DFT results

zirconium germanate (ZrGeO4) (C2/c, No. 15), point defect Cu_Zr, site fraction 1/4
functional: PBEsol
remark: doubtful: it relaxed to a cell whose proportions differ from the given one's by over 8%
net spin moment of the cell: 2.955 μB
largest spin moment on one atom: 0.859 μB

zinc silicate-II, point defect Ag_Si, site fraction 1/8
functional: BEEF-vdW
net spin moment of the cell: 3 μB
largest spin moment on one atom: 0.746 μB

YLuF6 (Fm-3m, No. 225), point defect Y_i^×, 32 atoms/cell
functional: PBEsol
net spin moment of the cell: 1 μB
largest spin moment on one atom: 0.213 μB

K2NaBP2 (C2/m), Sr substituting for K (6-fold site), 1 in 12
functional: r2SCAN+D3(BJ)
net spin moment of the cell: 1 μB
largest spin moment on one atom: 0.049 μB

wurtzite-stannite Cu2ZnGeS4 (Pmn21), Br substituting for S (site 2 of 3), 1 in 16
functional: PBEsol
net spin moment of the cell: 0.926 μB
largest spin moment on one atom: 0.166 μB

FeCoNi2B2 (Cm, No. 8), point defect Ir_Co, site fraction 1/6
functional: r2SCAN+rVV10
remark: doubtful
net spin moment of the cell: 25.86 μB

2H-barium nickelate, point defect Rh_Ni, site fraction 1/6
functional: OFR2
net spin moment of the cell: 0.998 μB
largest spin moment on one atom: 0.620 μB

Cd3SeTe2 (P6_3mc, No. 186), point defect Sb_Te (site 2 of 2), site fraction 1/12
functional: TASK
remark: doubtful: the moment doesn't fit the electron count, so bands are partly filled on this k-mesh
net spin moment of the cell: 0.552 μB
largest spin moment on one atom: 0.117 μB

Na3CrCl6 (P-31c, No. 163), point defect Se_Cl, site fraction 1/24
functional: PBEsol
net spin moment of the cell: 11 μB
largest spin moment on one atom: 2.746 μB

InAl3PAs3 (P3m1), neutral Al vacancy (site 1 of 3), 32-atom cell
functional: r2SCAN
remark: doubtful: the moment doesn't fit the electron count, so bands are partly filled on this k-mesh
net spin moment of the cell: 1.556 μB
largest spin moment on one atom: 0.269 μB

CuMoO4-III (P-1), Sb substituting for Cu, 1 in 4
functional: Hartree-Fock
remark: not the ground state
net spin moment of the cell: 0.000 μB
largest spin moment on one atom: 0.846 μB

SrBi2Al2O7 (R32, No. 155), point defect Pb_Bi, site fraction 1/8
functional: LDA
net spin moment of the cell: 1 μB
largest spin moment on one atom: 0.252 μB

beta-CaB2H8 (P4_2/m, No. 84), point defect Y_Ca, site fraction 1/4
functional: r2SCAN+D3(BJ)-ATM
net spin moment of the cell: 1 μB
largest spin moment on one atom: 0.226 μB

FrIBrCl (R3m, No. 160), point defect F_i^×, 32 atoms/cell
functional: PBEsol
net spin moment of the cell: 1 μB
largest spin moment on one atom: 0.287 μB

Rb2KRhCl6 (P-3m1), Te substituting for Cl, 1 in 18
functional: rev-vdW-DF2
net spin moment of the cell: 1 μB
largest spin moment on one atom: 0.387 μB

Rb2Ag2GeS4 (C2/c), As substituting for S (site 2 of 2), 1 in 16
functional: r2SCAN+D3(BJ)-ATM
net spin moment of the cell: 1 μB
largest spin moment on one atom: 0.317 μB

Al4PAs3 (P-4m2), Si substituting for P, 1 in 4
functional: r2SCAN
remark: doubtful
net spin moment of the cell: 0.275 μB
largest spin moment on one atom: 0.073 μB

HfSnS2Se2 (C2/m, No. 12), point defect In_Sn (next to 4 S and 2 Se), site fraction 1/4
functional: rVV10
remark: doubtful: it relaxed to a cell whose proportions differ from the given one's by over 8%
net spin moment of the cell: 0.865 μB
largest spin moment on one atom: 0.166 μB

Y3Sc2InN6 (P4mm, No. 99), point defect V_Y^× (site 2 of 3), 48 atoms/cell
functional: PBEsol
remark: doubtful: the moment doesn't fit the electron count, so bands are partly filled on this k-mesh
net spin moment of the cell: 1.144 μB
largest spin moment on one atom: 0.125 μB

Co4N (Pm-3m), Cl substituting for N, 1 in 8
functional: r2SCAN
remark: doubtful
net spin moment of the cell: 54.84 μB

RbKAuP (Amm2, No. 38), point defect Sn_P (4-fold site), site fraction 1/8
functional: r2SCAN
net spin moment of the cell: 1 μB
largest spin moment on one atom: 0.166 μB

orthorhombic-II hafnium dioxide, point defect In_Hf, site fraction 1/8
functional: r2SCAN
net spin moment of the cell: 0.968 μB
largest spin moment on one atom: 0.107 μB

Gd3Au3Bi4 (I-43d), Sb substituting for Bi, 1 in 16
functional: PBEsol
net spin moment of the cell: 84 μB
largest spin moment on one atom: 6.955 μB

Cs2VBr6 (Fm-3m, No. 225), point defect Sb_V, site fraction 1/4
functional: r2SCAN+rVV10
net spin moment of the cell: 4 μB
largest spin moment on one atom: 1.421 μB